Q: What does PBE give for CoCu$_3$ [Fm-3m, cubic]?
A: The enthalpy of formation is 0.21 eV per atom.

Task: estimate the PBEsol result for Pb$_2$SnTiO$_6$ [P4mm, tetragonal] (-1% (001) biaxial strain).
Answer: cell volume per atom 13.1 Å³/atom

Task: estimate the PET-OMat-S (machine-learned potential) result for In4SbP3 [P-43m] (+2.4% biaxial strain in the (001) plane).
Answer: lowest optical-branch frequency at the BZ center (negative for an imaginary mode) 53.17 cm-1

Task: estimate the PBEsol result for Li$_2$CdZnF$_6$ [R3, rhombohedral] (uniaxially strained by +0.8% along [11-20]).
Answer: E$_{strain}$ 0.089 meV per atom and stress along the uniaxial loading direction (positive for tension) 0.620 GPa

Q: What does PBE give for TaNbN$_2$ [P-6m2, hexagonal] (uniaxially strained by +2% along [0001])?
A: The cell length a is 2.943 angstrom, the lattice parameter c is 5.892 angstrom, the volumetric mass density is 11.34 g/cm³, the nearest-neighbor distance averaged over all atoms is 2.247 angstrom, the d$_{min}$(N–first shell) is 2.246 angstrom and the maximum first-shell N–neighbour separation r$_{max}$ is 2.252 angstrom.

Task: estimate the PBE result for InCrO$_3$ [R3c, rhombohedral] (+1% (10-10) biaxial strain).
Answer: lattice parameter c 13.99 angstrom, volumetric mass density 6.264 g/cm³, nearest-neighbor distance averaged over all atoms 2.024 angstrom, d$_{min}$(O–first shell) 1.992 angstrom, maximum first-shell O–neighbour separation r$_{max}$ 2.300 angstrom and strain perpendicular to the (10-10) plane -0.839 %

Measurements on unstrained CuAlSe2 (chalcopyrite, I-42d) find a density of 4.7 g/cm³.
Task: estimate the rev-vdW-DF2 result for CuAlSe2 [Amm2] (+1% biaxial strain in the (001) plane).
Answer: cell length a 3.591 angstrom, length of lattice vector b 3.566 angstrom, lattice parameter c 12.92 angstrom, volumetric mass density 4.989 g/cm³, nearest-neighbor distance averaged over all atoms 2.505 angstrom and d$_{min}$(Al–first shell) 2.417 angstrom

Task: estimate the PET-OMat-S (machine-learned potential) result for Ni$_2$GeSi [P2$_1$, monoclinic] ((001)-plane biaxial strain: +2%, cell clamped out of plane).
Answer: E$_{strain}$ 9.084 meV per atom and ⟨σ$_∥$⟩ (tension positive) 5.565 GPa

Task: estimate the r2SCAN result for a 2D sheet of Sb$_2$SeTe$_2$ (uniaxially strained by -0.75% along a shortest lattice vector).
Answer: electron band mass 0.12 m_e

Task: estimate the SevenNet-0 (machine-learned potential) result for BC2P [P2221] (-2.4% uniaxial strain along [100]) (remark: doubtful: it relaxed to a cell whose proportions differ from the given one's by over 8%).
Answer: cell volume per atom 8.1 Å³/atom

Task: estimate the LDA result for titanium nitride (pressure: 6 GPa).
Answer: DOS at the Fermi level 0.385 states/eV per atom and mean Fermi speed 7.651 10⁵ m/s

Task: estimate the HSE06 result for hafnium silicate [Cmmm, orthorhombic].
Answer: calculated lowest direct bandgap 3.561 eV